Computed values

Task: estimate the MACE-MPA-0 (machine-learned potential) result for MgTlO6Br (P312).
Answer: ΔHf -0.68 eV atom⁻¹